formula & space group & expt. & functional & result \\
\hline
DyCuSn & P63mc & - & r2SCAN meta-GGA & theoretical density 8.96 g/cc; E$_{hull}$ (compound itself excluded from the hull) -84 meV per atom; density of states at the Fermi level 0.12 per eV per atom \\
HfVP & Pnma & - & r2SCAN meta-GGA & theoretical density 9.71 g/cc; E$_{hull}$ (compound itself excluded from the hull) -146 meV per atom; cohesion energy 5.98 eV per atom; density of states at the Fermi level 0.416 per eV per atom \\
CuIn3P2Te2 & P-4m2 & - & r2SCAN+rVV10 & theoretical density 5.46 g/cc; E$_{hull}$ (compound itself excluded from the hull) 12 meV per atom; cohesion energy 3.35 eV per atom \\
Sr2Rh12Sn7 & P-6 & - & r2SCAN meta-GGA & theoretical density 9.55 g/cc; E$_{hull}$ (compound itself excluded from the hull) 36 meV per atom; cohesion energy 4.83 eV per atom; density of states at the Fermi level 0.61 per eV per atom \\
YCu$_9$Ga$_2$ & I4$_1$/amd & - & r2SCAN meta-GGA & theoretical density 8.14 g/cc; E$_{hull}$ (compound itself excluded from the hull) 34 meV per atom; cohesion energy 3.91 eV per atom; density of states at the Fermi level 0.44 per eV per atom \\
AlSiSe$_3$ & P$\bar{3}$1m & - & r2SCAN meta-GGA & theoretical density 4.05 g/cc; E$_{hull}$ (compound itself excluded from the hull) 15 meV per atom; cohesion energy 3.89 eV per atom \\
NaCd & Fd-3m & - & r2SCAN meta-GGA & theoretical density 4.72 g/cc; E$_{hull}$ (compound itself excluded from the hull) 8 meV per atom; cohesion energy 1.18 eV per atom; density of states at the Fermi level 0.41 per eV per atom \\
Pr$_2$Au$_3$Sb & Pmm2 & - & r2SCAN meta-GGA & theoretical density 11.02 g/cc; E$_{hull}$ (compound itself excluded from the hull) 76 meV per atom; density of states at the Fermi level 0.49 per eV per atom \\
Mg$_2$CoNb$_2$O$_8$ & C2/c & - & r2SCAN+U & theoretical density 4.86 g/cc; E$_{hull}$ (compound itself excluded from the hull) 15 meV per atom \\
magnesium tetraboride & Pnma & density = 2.495 g/cm³ (pycnometry) & r2SCAN meta-GGA & theoretical density 2.53 g/cc; E$_{hull}$ (compound itself excluded from the hull) -7 meV per atom; cohesion energy 5.47 eV per atom \\
ordered InAs$_{0.875}$P$_{0.125}$ & F$\bar{4}$3m & - & r2SCAN+rVV10 & theoretical density 5.51 g/cc; E$_{hull}$ (compound itself excluded from the hull) 2 meV per atom; cohesion energy 3.24 eV per atom \\
Ca$_2$CdN$_2$ & I4/mmm & - & r2SCAN+rVV10 & theoretical density 4.33 g/cc; E$_{hull}$ (compound itself excluded from the hull) 0 meV per atom; cohesion energy 3.80 eV per atom \\
Cd4OF6 & P42/nmc & - & r2SCAN meta-GGA & theoretical density 6.31 g/cc; E$_{hull}$ (compound itself excluded from the hull) -4 meV per atom; cohesion energy 3.40 eV per atom \\
Hg$_3$SeS$_2$ & Cc & - & r2SCAN meta-GGA & theoretical density 7.59 g/cc; E$_{hull}$ (compound itself excluded from the hull) 25 meV per atom; cohesion energy 1.86 eV per atom; density of states at the Fermi level 0.01 per eV per atom \\
PbSnTe2 & R-3m & - & r2SCAN meta-GGA & theoretical density 7.16 g/cc; E$_{hull}$ (compound itself excluded from the hull) 4 meV per atom; cohesion energy 3.02 eV per atom \\
Y$_3$ZrPd$_{12}$ & P4/mmm & - & r2SCAN meta-GGA & theoretical density 10.07 g/cc; E$_{hull}$ (compound itself excluded from the hull) 1 meV per atom; cohesion energy 5.09 eV per atom; density of states at the Fermi level 0.25 per eV per atom \\
Nd$_5$Ga$_2$ & C2/c & - & r2SCAN meta-GGA & theoretical density 6.51 g/cc; E$_{hull}$ (compound itself excluded from the hull) 35 meV per atom; density of states at the Fermi level 0.82 per eV per atom \\
hexagonal PrRh6P4 & P-6, no. 174 & - & r2SCAN meta-GGA & theoretical density 9.13 g/cc; E$_{hull}$ (compound itself excluded from the hull) 71 meV per atom; density of states at the Fermi level 0.41 per eV per atom \\
BaGdPd2P2 & P63/mmc & - & r2SCAN meta-GGA & theoretical density 7.23 g/cc; E$_{hull}$ (compound itself excluded from the hull) 3 meV per atom; cohesion energy 4.73 eV per atom; density of states at the Fermi level 0.26 per eV per atom \\
C40 vanadium disilicide & P6$_4$22 & density = 4.628 g/cm³ (C40, X-ray) & r2SCAN meta-GGA & theoretical density 4.75 g/cc; E$_{hull}$ (compound itself excluded from the hull) -115 meV per atom; cohesion energy 5.13 eV per atom; density of states at the Fermi level 0.52 per eV per atom \\
Ag$_6$In & R$\bar{3}$ & - & r2SCAN meta-GGA & theoretical density 10.00 g/cc; E$_{hull}$ (compound itself excluded from the hull) 50 meV per atom; cohesion energy 2.79 eV per atom; density of states at the Fermi level 0.29 per eV per atom \\
Ca$_2$Zr$_7$O$_{16}$ & R$\bar{3}$ & - & r2SCAN meta-GGA & theoretical density 5.22 g/cc; E$_{hull}$ (compound itself excluded from the hull) -4 meV per atom; cohesion energy 7.26 eV per atom \\
AuInAl & P4/nmm & - & r2SCAN meta-GGA & theoretical density 9.10 g/cc; E$_{hull}$ (compound itself excluded from the hull) 22 meV per atom; cohesion energy 3.51 eV per atom; density of states at the Fermi level 0.28 per eV per atom \\
MgGe$_2$O$_5$ & Cmcm & - & r2SCAN meta-GGA & theoretical density 4.90 g/cc; E$_{hull}$ (compound itself excluded from the hull) 91 meV per atom; cohesion energy 5.02 eV per atom \\
ordered AlAs$_{0.5}$P$_{0.5}$ & P$\bar{4}$m2 & - & r2SCAN meta-GGA & theoretical density 3.06 g/cc; E$_{hull}$ (compound itself excluded from the hull) 7 meV per atom; cohesion energy 4.04 eV per atom \\
HfTaSe4 & C2/m & - & r2SCAN meta-GGA & theoretical density 7.58 g/cc; E$_{hull}$ (compound itself excluded from the hull) 47 meV per atom; cohesion energy 5.28 eV per atom; density of states at the Fermi level 0.35 per eV per atom \\
chalcopyrite cadmium silicon diarsenide & - & density = 5.12 g/cm³ (chalcopyrite, X-ray density, X-ray diffraction) & r2SCAN+rVV10 & theoretical density 5.09 g/cc; E$_{hull}$ (compound itself excluded from the hull) -49 meV per atom; cohesion energy 3.26 eV per atom \\
GaAlSb2 & R3m & - & r2SCAN meta-GGA & theoretical density 4.84 g/cc; E$_{hull}$ (compound itself excluded from the hull) 2 meV per atom; cohesion energy 3.12 eV per atom \\
BaCu$_2$Ga & R$\bar{3}$m & - & r2SCAN meta-GGA & theoretical density 6.17 g/cc; E$_{hull}$ (compound itself excluded from the hull) 5 meV per atom; cohesion energy 3.42 eV per atom; density of states at the Fermi level 0.45 per eV per atom \\
hexagonal tungsten silicide & - & density = 10.12 g/cm³ (CrSi2 type (C40), X-ray density) & r2SCAN meta-GGA & theoretical density 9.96 g/cc; E$_{hull}$ (compound itself excluded from the hull) 72 meV per atom; cohesion energy 6.01 eV per atom \\
Cu$_2$SiO$_3$ & Cmc2$_1$ & - & r2SCAN meta-GGA & theoretical density 4.72 g/cc; E$_{hull}$ (compound itself excluded from the hull) 149 meV per atom; cohesion energy 5.11 eV per atom \\
Li4Ca2MgGe2N6 & C2/m & - & r2SCAN meta-GGA & theoretical density 3.56 g/cc; E$_{hull}$ (compound itself excluded from the hull) -13 meV per atom; cohesion energy 4.03 eV per atom \\